Within r2SCAN, H4 O2 S1 Se1 Sn2 in Pc, no. 7 is found to have an effective mass of electrons of 0.87 m_e.
Within PBEsol, Hg1 S2 Se2 Zn3 in Pmm2, no. 25 is found to have an effective mass of electrons of 0.08 m_e.